Formula, System, Method, Remark, Result
wurtzite GaN co-doped with Zn on 8.33% of cation sites and O on 8.33% of anion sites, "no applied stress, one quasirandom Ga44Zn4N44O4 supercell, lowest-energy route found for polarity inversion of 48 f.u., path unconstrained", r2SCAN meta-GGA, not checked against measurements, "transition-state energy for polarization switching, relative to the initial polar state 107.0 meV per formula unit"
polar orthorhombic (Pca21) HfO2 with Gd on 12.5% of the cation sites and Nb on 12.5% of the cation sites, "no applied stress, one quasirandom Hf24Gd4Nb4O64 supercell, lowest-energy route found for polarity inversion of 32 f.u., path unconstrained", DFT (PBEsol), not checked against measurements, "transition-state energy for polarization switching, relative to the initial polar state 27.7 meV per formula unit"
polar orthorhombic (Pca21) HfO2 with Ba on 9.38% of the cation sites and compensating vacancies on 4.69% of the O sites, "mechanically free, single SQS configuration Hf29Ba3O61, uniform polarization flip, spacer layers turn polar and polar layers turn into spacers", HSE06 on r2SCAN+rVV10 geometries, "not checked against measurements; a more distorted form of the stress-free polar phase is lower; includes an atom's hop to another site; may be too low, as this method's own top may lie elsewhere; another path to the same state is lower", "transition-state energy for polarization switching, relative to the initial polar state 39.3 meV per formula unit"
hexagonal wurtzite GaN, "stress-free, uniform polarization reversal through the layered hexagonal structure", HSE06 on r2SCAN+rVV10 geometries, not checked against measurements, "transition-state energy for polarization switching, relative to the initial polar state 489.7 meV per formula unit"
"GaN (wurtzite), Gd content 16.7% of cation sites", "(0001) film, εxx = εyy = +2%, single SQS cell (Ga40Gd8N48), lowest unconstrained switching pathway found, 48 f.u. switched", r2SCAN meta-GGA, not checked against measurements, "transition-state energy for polarization switching, relative to the initial polar state 76.7 meV per formula unit"
polar orthorhombic (Pca21) Hf0.5Zr0.5O2 with Y on 6.25% of the cation sites and compensating vacancies on 1.56% of the O sites, "(111) film at +1% biaxial strain, one quasi-random Hf15Zr15Y2O63 cell, uniform polarization reversal with the polar and spacer layers swapping roles", DFT (PBEsol), not checked against measurements, "transition-state energy for polarization switching, relative to the initial polar state 38.2 meV per formula unit; reaction energy of polarization switching, E_final − E_initial, without dopant rearrangement 13.5 meV per formula unit; half of the polarisation reversal 2P_s along the c-axis 46.5 μC/cm2"
polar orthorhombic (Pca21) HfO2 with Si on 6.25% of the cation sites, "(001) layer under equibiaxial strain of 0%, one Hf30Si2O64 special quasi-random cell, domain-wall-free switching with interchange of spacer and polar sublayers", HSE06 on r2SCAN+rVV10 geometries, "not checked against measurements; may be too low, as this method's own top may lie elsewhere", "transition-state energy for polarization switching, relative to the initial polar state 14.6 meV per formula unit"
"AlN (wurtzite), Gd content 8.33% of cation sites", "no applied stress, one quasirandom Al44Gd4N48 supercell, lowest-energy route found for polarity inversion of 48 f.u., path unconstrained", HSE06 on r2SCAN+rVV10 geometries, not checked against measurements, "transition-state energy for polarization switching, relative to the initial polar state 67.7 meV per formula unit"
"polar orthorhombic (Pca21) ZrO2 with Sr on 6.25% of the cation sites and compensating vacancies on 3.12% of the O sites, with the dopants filling adjacent cation planes in turn, normal to the polar phase's c axis", "stress-free, Zr30Sr2O62 cell, lowest unconstrained path found for polarization reversal in 32 formula units", HSE06 on r2SCAN+rVV10 geometries, not checked against measurements, "transition-state energy for polarization switching, relative to the initial polar state 63.3 meV per formula unit"
"polar orthorhombic (Pca21) Hf0.5Zr0.5O2 with Gd on 6.25% of the cation sites, Sc on 6.25% of the cation sites and compensating vacancies on 3.12% of the O sites", "stress-free, one quasi-random Hf14Zr14Gd2Sc2O62 cell, lowest unconstrained path found for polarization reversal in 32 formula units", r2SCAN+rVV10, not checked against measurements; the polar phase is strongly distorted, "transition-state energy for polarization switching, relative to the initial polar state 36.4 meV per formula unit"
polar orthorhombic (Pca21) ZrO2 with Ba on 9.38% of the cation sites and compensating vacancies on 4.69% of the O sites, "σ = 0, Zr29Ba3O61 SQS (one configuration), homogeneous P reversal through Pbcm, O anions traversing the metal planes", r2SCAN+rVV10, not checked against measurements; the polar phase is strongly distorted; includes an atom's hop to another site, "transition-state energy for polarization switching, relative to the initial polar state 90.7 meV per formula unit; reaction energy of polarization switching, E_final − E_initial, without dopant rearrangement -19.0 meV per formula unit; half of the polarisation reversal 2P_s along the c-axis 66.9 μC/cm2"
polar orthorhombic (Pca21) HfO2 with Al on 6.25% of the cation sites and compensating vacancies on 1.56% of the O sites, "(001) film, εxx = εyy = -1%, single SQS cell (Hf30Al2O63), lowest unconstrained switching pathway found, 32 f.u. switched", r2SCAN meta-GGA, not checked against measurements; the path passes a structure below both polar states, "transition-state energy for polarization switching, relative to the initial polar state 40.8 meV per formula unit"
polar orthorhombic (Pca21) HfO2 with Ba on 3.12% of the cation sites and compensating vacancies on 1.56% of the O sites, "(111) thin film, in-plane biaxial strain -1%, one Hf31BaO63 quasirandom supercell, homogeneous ferroelectric switching along the Pbcm path in which O²⁻ penetrates the cation planes", r2SCAN meta-GGA, not checked against measurements, "transition-state energy for polarization switching, relative to the initial polar state 163.2 meV per formula unit; reaction energy of polarization switching, E_final − E_initial, without dopant rearrangement -2.3 meV per formula unit; half of the polarisation reversal 2P_s along the c-axis 65.1 μC/cm2"
wurtzite GaN with Er on 8.33% of the cation sites, "stress-free, one quasi-random Ga44Er4N48 cell, uniform polarization reversal through the layered hexagonal structure", r2SCAN+rVV10, not checked against measurements, "transition-state energy for polarization switching, relative to the initial polar state 417.1 meV per formula unit; reaction energy of polarization switching, E_final − E_initial, without dopant rearrangement 0.2 meV per formula unit; half of the polarisation reversal 2P_s along the c-axis 127.8 μC/cm2"
HfO2 in the polar orthorhombic Pca2_1 phase, "(111) film, biaxial strain ε = +3%, lowest-lying unconstrained +P to −P path found, 32 f.u.", DFT (PBEsol), not checked against measurements, "transition-state energy for polarization switching, relative to the initial polar state 26.5 meV per formula unit"
"AlN (wurtzite), In content 16.7% of cation sites", "Al40In8N48 SQS (one configuration), (0001) film strained biaxially by 0%, homogeneous +P to -P or reverse switching through the layered hexagonal structure", HSE06 on r2SCAN+rVV10 geometries, not checked against measurements, "transition-state energy for polarization switching, relative to the initial polar state 503.7 meV per formula unit"
"Al0.75Sc0.25N (wurtzite), Lu content 2.08% of cation sites", "no applied stress, one quasirandom Al35Sc12LuN48 supercell, lowest-energy route found for polarity inversion of 48 f.u., path unconstrained", DFT-LDA, not checked against measurements, "transition-state energy for polarization switching, relative to the initial polar state 74.5 meV per formula unit"
polar orthorhombic (Pca21) HfO2 with Gd on 12.5% of the cation sites and compensating vacancies on 3.12% of the O sites, "stress-free, one Hf28Gd4O62 SQS, homogeneous ferroelectric reversal along the tetragonal-mediated path", r2SCAN+rVV10, not checked against measurements, "transition-state energy for polarization switching, relative to the initial polar state 43.4 meV per formula unit; reaction energy of polarization switching, E_final − E_initial, without dopant rearrangement 40.1 meV per formula unit; half of the polarisation reversal 2P_s along the c-axis 36.9 μC/cm2"
12.5% Ce-substituted polar orthorhombic HfO2 (Pca21) with layer-by-layer dopant filling of adjacent cation planes normal to a, "Pbcm-mediated uniform switching, O displaced through the metal planes, Hf28Ce4O64 supercell, no external stress", r2SCAN meta-GGA, not checked against measurements, "transition-state energy for polarization switching, relative to the initial polar state 169.7 meV per formula unit; reaction energy of polarization switching, E_final − E_initial, without dopant rearrangement 0.0 meV per formula unit; half of the polarisation reversal 2P_s along the c-axis 70.3 μC/cm2"
Ca-Ta co-doped wurtzite GaN with 4.17% Ca and 2.08% Ta on the cation sites, "fully relaxed, one Ga45Ca2TaN48 SQS, uniform switching through the layered hexagonal (P6_3/mmc) structure", DFT (PBEsol), not checked against measurements, "transition-state energy for polarization switching, relative to the initial polar state 402.6 meV per formula unit; reaction energy of polarization switching, E_final − E_initial, without dopant rearrangement 0.7 meV per formula unit; half of the polarisation reversal 2P_s along the c-axis 130.6 μC/cm2"
wurtzite GaN with Lu on 8.33% of the cation sites, "stress-free, one quasi-random Ga44Lu4N48 cell, lowest unconstrained path found for polarization reversal in 48 formula units", HSE06 on r2SCAN+rVV10 geometries, not checked against measurements, "transition-state energy for polarization switching, relative to the initial polar state 95.0 meV per formula unit"
polar orthorhombic (Pca21) ZrO2 with Mn on 9.38% of the cation sites and compensating vacancies on 4.69% of the O sites, "stress-free, one Zr29Mn3O61 SQS, homogeneous ferroelectric reversal along the tetragonal-mediated path", DFT-LDA, "not checked against measurements; a more distorted form of the stress-free polar phase is lower; probably an upper bound; an electronic state is unsure; the tetragonal structure is no minimum here, so the path may pass by others", "transition-state energy for polarization switching, relative to the initial polar state 10.2 meV per formula unit"
"AlN (wurtzite), La content 8.33% of cation sites", "(0001) film, εxx = εyy = 0%, single SQS cell (Al44La4N48), lowest unconstrained switching pathway found, 48 f.u. switched", HSE06 on r2SCAN+rVV10 geometries, not checked against measurements, "transition-state energy for polarization switching, relative to the initial polar state 53.8 meV per formula unit"
polar orthorhombic (Pca21) ZrO2 with Sc on 12.5% of the cation sites and compensating vacancies on 3.12% of the O sites, "no applied stress, one quasirandom Zr28Sc4O62 supercell, lowest-energy route found for polarity inversion of 32 f.u., path unconstrained", r2SCAN meta-GGA, not checked against measurements; the polar phase is strongly distorted, "transition-state energy for polarization switching, relative to the initial polar state 10.3 meV per formula unit"
"HfO2 with tantalum on 12.5% of its cation sites and charge-compensating vacancies on 3.12% of its cation sites, in the polar orthorhombic Pca2_1 phase", "σ = 0, Hf27Ta4O64 SQS (one configuration), homogeneous P reversal through Pbcm, O anions traversing the metal planes", DFT (PBEsol), not checked against measurements, "transition-state energy for polarization switching, relative to the initial polar state 161.0 meV per formula unit; reaction energy of polarization switching, E_final − E_initial, without dopant rearrangement -2.7 meV per formula unit; half of the polarisation reversal 2P_s along the c-axis 67.6 μC/cm2"
Ge-doped wurtzite AlN with Ge on 12.5% of cation sites and charge-compensating vacancies on 4.17% of cation sites, "no applied stress, one quasirandom Al40Ge6N48 supercell, lowest-energy route found for polarity inversion of 48 f.u., path unconstrained", r2SCAN+rVV10, not checked against measurements, "transition-state energy for polarization switching, relative to the initial polar state 83.9 meV per formula unit"
"GaN:As (wurtzite, 8.33% of anion sites substituted)", "zero stress, Ga48N44As4 supercell, homogeneous polarization switching via the layered hexagonal phase", r2SCAN+rVV10, not checked against measurements, "transition-state energy for polarization switching, relative to the initial polar state 534.9 meV per formula unit; reaction energy of polarization switching, E_final − E_initial, without dopant rearrangement 0.0 meV per formula unit; half of the polarisation reversal 2P_s along the c-axis 127.9 μC/cm2"
HfO2 in the polar orthorhombic (Pca2₁) phase with anion-site N (3.12%) and compensating vacancies on 1.56% of the O sites, "Hf32O61N2 cell at zero stress, coherent polarization reversal in which polar layers become spacers and vice versa", r2SCAN+rVV10, not checked against measurements; another path to the same state is lower, "transition-state energy for polarization switching, relative to the initial polar state 113.9 meV per formula unit"
"polar orthorhombic (Pca21) HfO2 with La on 6.25% of the cation sites, Gd on 6.25% of the cation sites and compensating vacancies on 3.12% of the O sites", "stress-free, one quasi-random Hf28La2Gd2O62 cell, uniform polarization reversal with the polar and spacer layers swapping roles", DFT (PBEsol), not checked against measurements; includes an atom's hop to another site, "transition-state energy for polarization switching, relative to the initial polar state 57.7 meV per formula unit; reaction energy of polarization switching, E_final − E_initial, without dopant rearrangement 38.8 meV per formula unit; half of the polarisation reversal 2P_s along the c-axis 43.6 μC/cm2"
polar orthorhombic (Pca21) HfO2 with Mg on 3.12% of the cation sites and compensating vacancies on 1.56% of the O sites, "(111) film at -1% biaxial strain, one quasi-random Hf31MgO63 cell, uniform polarization reversal through the tetragonal structure", DFT-LDA, not checked against measurements, "transition-state energy for polarization switching, relative to the initial polar state 62.4 meV per formula unit; reaction energy of polarization switching, E_final − E_initial, without dopant rearrangement 10.5 meV per formula unit; half of the polarisation reversal 2P_s along the c-axis 54.2 μC/cm2"
polar orthorhombic (Pca21) Hf0.5Zr0.5O2 with Ga on 12.5% of the cation sites and Nb on 12.5% of the cation sites, "mechanically free, single SQS configuration Hf12Zr12Ga4Nb4O64, uniform polarization flip, spacer layers turn polar and polar layers turn into spacers", r2SCAN+rVV10, not checked against measurements; another path to the same state is lower, "transition-state energy for polarization switching, relative to the initial polar state 34.6 meV per formula unit"
12.5% Ge-substituted polar orthorhombic ZrO2 (Pca21) with layer-by-layer dopant filling of adjacent cation planes normal to a, "free of stress, Zr28Ge4O64 per cell, easiest unconstrained route found for 180° polarization switching in 32 formula units", DFT-LDA, not checked against measurements, "transition-state energy for polarization switching, relative to the initial polar state 10.6 meV per formula unit"